crystal & system & method & remark & core-level Co 2p3/2 binding energy (from the Fermi level, calibrated to one measured line) [eV] \\
\hline
clean CoSi$_2$(111) surface with Si–Co–Si trilayer termination & surface Co atom (bonded to 7 Si, and to Ge of the adsorbate; 0.5 Å below the adsorbate-free surface's top heavy atom) beside reacted GeH4 (split into GeH2 (on Co and Si) and 2 × H (on Si)), adsorbed at a surface density of 0.91 × 10¹⁴ per cm² & PBEsol ΔSCF on r²SCAN+rVV10 geometries & its lab check passed, but had no case like this; its calibration, in a metal, may not carry over; other products may be lower & 778.67 \\
bare Co(0001) & surface Co atom (bonded to H and 9 Co, and to Si of the adsorbate; 0.1 Å above the adsorbate-free surface's top heavy atom; one of 2 alike) beside reacted SiH2Cl2 (split into Cl2Si (on Co) and 2 × H (on Co)), coverage 1.19 per nm² & r²SCAN ΔSCF on r²SCAN+rVV10 geometries & its lab check passed, but had no case like this; its calibration, in a metal, may not carry over; other products may be lower; about the mean of a spin-split line & 778.47 \\